Calculated properties

FePd₄ZnGa₂ [P4/mmm] | DFT (r2SCAN) | Fe–Pd nearest-neighbor distance: 2.64 angstrom | Pd–Ga nearest-neighbor distance: 2.64 angstrom | Pd–Zn nearest-neighbor distance: 2.65 angstrom
Ba5Bi2O2 [P4/mmm] | r²SCAN+rVV10 | Ba–O nearest-neighbor distance: 2.55 angstrom | Ba–Bi nearest-neighbor distance: 3.55 angstrom
CoGe [Pnma] | DFT (r2SCAN) | Co–Ge nearest-neighbor distance: 2.33 angstrom
Pd₅AlGe [P4/mmm] | DFT (r2SCAN) | Pd–Ge nearest-neighbor distance: 2.50 angstrom | Pd–Al nearest-neighbor distance: 2.73 angstrom | Pd–Pd nearest-neighbor distance: 2.73 angstrom
C16H12N2NiO8S4 [P-1] | r²SCAN+rVV10 | Ni–S nearest-neighbor distance: 2.15 angstrom
RbTmSeS [R3m] | r²SCAN+rVV10 | Tm–S nearest-neighbor distance: 2.73 angstrom | Tm–Se nearest-neighbor distance: 2.82 angstrom | Rb–S nearest-neighbor distance: 3.31 angstrom
AgCuF₅ [C2/m] | r²SCAN+U+rVV10 | Cu–F nearest-neighbor distance: 1.89 angstrom | Ag–F nearest-neighbor distance: 2.03 angstrom
C26H36Cd2N2S6 [P-1] | r²SCAN+rVV10 | H–C nearest-neighbor distance: 1.08 angstrom | C–C nearest-neighbor distance: 1.39 angstrom | N–C nearest-neighbor distance: 1.49 angstrom | C–S nearest-neighbor distance: 1.76 angstrom | Cd–S nearest-neighbor distance: 2.50 angstrom